According to PET-MAD-S 1.6 (machine-learned potential), a neutral Ru vacancy in Hf2Ru6C (space group Fm-3m) (36-atom cell, from the pure elements) has a formation energy of 1.9 eV. According to optPBE-vdW, a neutral H interstitial in HfTi2C2N (space group I4mm) (30-atom cell, from the pure elements) (remark: doubtful: it includes the strain energy of another functional's geometry) has a formation energy of 1.3 eV.